First-principles data

formula  space group  system  theory  remark  result
Mg2Ni3As  P63/mmc, No. 194  (10-10) slab, 8.6 Å film  PBEsol  -  work function 4.07 eV
Y2CrAgC  P4/mmm, No. 123  substitutional Zr on the Y site, 1 in 12  r²SCAN+rVV10  -  density of states within about 0.4 eV of the Fermi level 0.397 states/eV per atom; spin polarisation near the Fermi level -3.82 %; net spin moment of the cell 15.3 μB; largest spin moment on one atom 2.492 μB
Ga3Al3N5As  P3m1, No. 156  neutral Al vacancy defect (site 3 of 3), 48-atom cell, from the pure elements  PBEsol  doubtful  defect formation energy -1.59 eV
Pd4Se2Te5S  P1  -  HSE06  -  computed band gap 0.00 eV
La2AuGe  P4/mmm, No. 123  -  HSE06  -  density of states within about 0.4 eV of the Fermi level 0.600 states/eV per atom
Nb4ZnC2P  P-6m2, No. 187  substitutional Au on the Zn site, 1 in 4  r²SCAN  -  lattice constant a 3.240 Å; lattice constant c 12.49 Å; mean distance from the doped site to its 6 nearest neighbours 2.880 Å; change in volume per atom 0.556 %
C54 titanium disilicide  -  (110) slab, 8.2 Å film  r²SCAN  -  surface energy 2.30 J/m²
Cu3SbSe4  I-42m, No. 121  substitutional Mo on the Cu site (site 1 of 2), 6.67% Mo  PBEsol+DMFT  -  largest lasting moment of a d shell in the paramagnet 0.740 μB; largest instantaneous moment of a d shell 1.874 μB
Sc3ZrSn2N2  P3m1, No. 156  neutral Sn vacancy defect (next to 3 Sc, 6 Sn and 3 Zr), 32-atom cell, from the pure elements  PET-OMat-S (machine-learned potential)  -  defect formation energy 2.03 eV
MnFe2F8  I-42m  (110) surface, 10.0 Å film  WC  not the ground state; doubtful: it includes the strain energy of another functional's geometry  surface energy 0.48 J/m²
CuGePSe  R3m, No. 160  -  LDA  -  density of states within about 0.4 eV of the Fermi level 0.219 states/eV per atom
CaMgZn2Al2  P-3m1  Hg substituting for Zn, 1 in 12  r²SCAN+SOC  -  density of states within about 0.4 eV of the Fermi level 0.344 states/eV per atom
Sc3MnN  R-3c, No. 167  -  HSE06  -  net moment 0.94 μB per atom
K4Na2PBi  Amm2, No. 38  -  r²SCAN  -  volume 34.8 Å³ per atom
CoBiAsO5  P-1, No. 2  -  HISS  -  computed widest gap near the Fermi level 4.994 eV; computed gap between filled and empty levels 4.994 eV; largest spin moment on one atom 2.715 μB
Ti8N3O2  C2/m  -  PBEsol  -  lattice constant a 10.29 Å; lattice constant b 5.889 Å; lattice constant c 5.154 Å; density 5.193 g/cm³; mean distance to the nearest neighbour 2.059 Å; β of the conventional cell 110.6 °
Ge3Si2C  P3m1, No. 156  (11-20) slab, 9.3 Å film  PBEsol  -  ionization potential 4.57 eV
Sc3Zn2Ga  P4/mmm, No. 123  (110) slab, 7.0 Å film  r²SCAN  -  surface energy 1.40 J/m²
CdHg2SeTe2  I-4m2, No. 119  substitutional Bi on the Te site, 1 in 10  HISS  doubtful: the cell isn't fully relaxed  computed widest gap near the Fermi level 0.377 eV; computed gap between filled and empty levels 0.377 eV; net spin moment of the cell 1 μB; largest spin moment on one atom 0.250 μB
ZrNiSi  I4/mmm, No. 139  -  r²SCAN  -  energy of formation -0.87 eV per atom
magnesium indium selenide  I-4, No. 82  substitutional I on the Se site, 1 in 20  PBEsol  -  substitution energy 0.91 eV
Nb2Pt3  C2/m, No. 12  -  r²SCAN+rVV10  -  density of states within about 0.4 eV of the Fermi level 0.594 states/eV per atom
brownmillerite-type dicalcium aluminate  -  substitutional Na on the Ca site, 1 in 8  SCAN+rVV10  doubtful: it includes the strain energy of another functional's geometry  substitution energy 4.58 eV
ScPoBr  Pmmn  -  LDA  doubtful: it includes the strain energy of another functional's geometry  energy of formation -1.48 eV per atom